DFT results

r2SCAN+rVV10 gives RbCu2Br2Cl (Cmcm) a magnitude of e²qQ/h at the Cu site of 15.3 MHz, a Cu NQR frequency ν_NQR (highest line) of 8.40 MHz, a V_zz at the Br nucleus of 19.7 ×10²¹ V/m², a η_Q(Br) of 0.74, a magnitude of e²qQ/h at the Br site of 147 MHz and a Br NQR frequency ν_NQR (highest line) of 79.8 MHz.
DFT-HSE06 predicts that monoclinic sodium ethanedioate (No. 14) has a computed band gap of 5.2 eV.
DFT-r2SCAN predicts that tetragonal germanium (No. 139) has an imaginary part of the interband dielectric function at 3 eV of 20 and an imaginary part of the interband dielectric function at 5 eV of 14.
DFT-r2SCAN predicts that hexagonal Nb₄AuC₂O (No. 187) has an imaginary part of the interband dielectric function at 0.5 eV of 51, an imaginary part of the interband dielectric function at 0.75 eV of 52, an imaginary part of the interband dielectric function at 1 eV of 41, an imaginary part of the interband dielectric function at 1.25 eV of 36, an imaginary part of the interband dielectric function at 1.5 eV of 33 and an imaginary part of the interband dielectric function at 2 eV of 20.
r2SCAN+U+rVV10 gives monoclinic LiNi₃Cl₈ (No. 12) a minimum nickel–chlorine bond distance d_min of 2.33 Å and a minimum lithium–chlorine bond distance d_min of 2.45 Å.
r2SCAN+rVV10 predicts that rhombohedral K₄Y₃ThS₈ (No. 166) has an Y 4d PDOS at E_F (states/eV/Y atom) of 0.75, a Th 6d PDOS at E_F (states/eV/Th atom) of 1.13, a Th 5f PDOS at E_F (states/eV/Th atom) of 0.19 and a S 3p PDOS at E_F (states/eV/S atom) of 0.057.
DFT-r2SCAN gives rhombohedral TiCoGa (No. 160) a per-atom electron population of the occupied Ga(4p) states of 2.6 and a band center ε_4p − E_F of occupied Ga states of -3.04 eV.
r2SCAN+rVV10 shifted to the HSE06 gap gives monoclinic KLiTlCl₃ (No. 11) an optical absorption edge at 1 μm⁻¹ (direct transitions only) of 5.07 eV, a computed absorption onset relative to the band gap of 0.30 eV, an optical absorption edge at 10 μm⁻¹ (direct transitions only) of 5.16 eV, an α at 589 nm (direct transitions only) of 0.00 per μm and a theoretical maximum power conversion efficiency of a 0.5 μm thick solar cell from direct absorption of 0.0 %.
DFT-r2SCAN predicts that triclinic CaRuO₄ (No. 2) has an elastic modulus c11 of 153 GPa, an elastic modulus c12 of 67.6 GPa, an elastic modulus c13 of 58.2 GPa, an elastic modulus c22 of 145 GPa, an elastic modulus c23 of 48.9 GPa and an elastic modulus c33 of 138 GPa.
DFT-r2SCAN predicts that monoclinic Ca₄Pt₂In₅ (No. 10) has a ρλ product along the least favorable axis of 21.2 ×10⁻¹⁶ Ω m².
DFT-r2SCAN predicts that tetragonal VCrCo₂ (No. 123) has a V local moment of -0.13 μ_B, a Cr local moment of 2.27 μ_B and a Co local moment of 1.43 μ_B.
r2SCAN+rVV10 predicts that Ba3Ga2Bi4 (C2/c) has a per-atom electron population of the occupied Ba(5p) states of 6.0, an occupied Ba 5p band center relative to the valence band maximum of -14.28 eV, a per-atom electron population of the occupied Ga(4s) states of 1.2, an occupied Ga 4s band center relative to the valence band maximum of -6.54 eV, a per-atom electron population of the occupied Ga(4p) states of 2.0 and a per-atom electron population of the occupied Bi(6s) states of 1.7.
DFT-r2SCAN predicts that SrRh2Bi2 (P21/m) has an imaginary part of the interband dielectric function at 3 eV of 7.1 and an imaginary part of the interband dielectric function at 5 eV of 7.6.
DFT-r2SCAN gives tetragonal Co₅Al₂GeB₂ (No. 127) a total magnetic moment per atom of 0.2 μB per atom.
DFT-r2SCAN predicts that tetragonal Cu₂MgAlS₄ (No. 121) has a Cu 3d PDOS at E_F (states/eV/Cu atom) of 0.88, an Al 3p PDOS at E_F (states/eV/Al atom) of 0.027 and a S 3p PDOS at E_F (states/eV/S atom) of 0.46.
DFT-HSE06 gives orthorhombic Ni₂CrSe₄ (No. 74) a computed band gap of 0.0 eV.
DFT-r2SCAN gives ScNi2In (P63/mmc) a real part ε_1 of the complex permittivity for 633 nm light of -3.6 and a dielectric loss factor ε″ at 633 nm wavelength of 11.
DFT-HSE06 gives orthorhombic EuAg₂SiS₄ (No. 23) a computed E_g (direct) of 1.88 eV.
DFT-r2SCAN predicts that La3Rh2PdIn3 (P-62m) has a DOS at E_F of 0.56 per eV per atom.
DFT-r2SCAN gives Zn4Ga4Al (I4/mmm) a plasma frequency ω_p of 10.54 eV, a v_F,rms of 15.1 ×10⁵ m/s, a product of resistivity and mean free path of 6.98 ×10⁻¹⁶ Ω m², a smallest principal plasma frequency of 10.40 eV, a ħω_p (max) of 10.80 eV and a best-axis ρλ of 6.53 ×10⁻¹⁶ Ω m².
DFT-r2SCAN gives tetragonal Zn₅In₂S₈ (No. 119) a V/N of 22 Å³/atom.
DFT-r2SCAN predicts that monoclinic YCuAl₁₁ (No. 12) has a CIELAB lightness L* of 92, an a* value of 0.00, a CIELAB b* (+ yellow, − blue) of 0.00 and a chroma (C*_ab) of 0.00.
r2SCAN+U gives MnCrGeO6 (P42nm) a V/N of 9 Å³/atom.
DFT-r2SCAN gives tetragonal La₂Ni₃IrSn₄ (No. 115) a total magnetic moment per atom of 0.1 μB per atom.
r2SCAN+U shifted to the HSE06 gap gives monoclinic Nd₃Ti₃O₈Se₂ (No. 11) a long-wavelength refractive index of 2.35, an ε_inf of 5.54, a n(589 nm) of 2.57, a birefringence Δn at long wavelengths of 0.193, a Δn at 589 nm of 0.270 and an optical absorption edge at 1 μm⁻¹ (direct transitions only) of 1.80 eV.
r2SCAN+rVV10 predicts that monoclinic Rb₂PuS₃ (No. 12) has a total magnetic moment per atom of 0.7 μB per atom.
DFT-r2SCAN gives RbHg2 (Imma) a Bader partial charge averaged over Rb sites of 0.73 e and a Bader partial charge averaged over Hg sites of -0.37 e.
DFT-r2SCAN gives HfTi5Pt6 (Cmmm) a Bader partial charge averaged over Hf sites of 1.68 e, a Bader partial charge averaged over Ti sites of 1.38 e and a Bader partial charge averaged over Pt sites of -1.43 e.
r2SCAN+rVV10 predicts that monoclinic Ba₂Cu₂S₃ (No. 12) has an elastic modulus c44 of 4.7 GPa, an elastic modulus c55 of 16.5 GPa, an elastic modulus c66 of 37.6 GPa, an elastic modulus c15 of -5.7 GPa, an elastic modulus c25 of 0.1 GPa and an elastic modulus c35 of -3.0 GPa.
r2SCAN shifted to the HSE06 gap gives monoclinic RbKHfO₃ (No. 15) an optical absorption edge at 1 μm⁻¹ (direct transitions only) of 5.21 eV, a computed absorption onset relative to the band gap of 0.34 eV, an optical absorption edge at 10 μm⁻¹ (direct transitions only) of 6.67 eV, an α at 589 nm (direct transitions only) of 0.00 per μm and a theoretical maximum power conversion efficiency of a 0.5 μm thick solar cell from direct absorption of 0.0 %.
DFT-r2SCAN predicts that orthorhombic Ti₂Co (No. 63) has an interband ε_2 averaged over 800–2500 nm of 37.
r2SCAN+U predicts that Cs2PuCl4F2 (C2/m) has a per-atom electron population of the occupied Cs(5p) states of 6.0, an occupied Cs 5p band center relative to the valence band maximum of -6.07 eV, a per-atom electron population of the occupied Pu(6d) states of 1.4, an occupied Pu 6d band center relative to the valence band maximum of -2.56 eV, a per-atom electron population of the occupied Pu(5f) states of 4.8 and an occupied Pu 5f band center relative to the valence band maximum of -1.20 eV.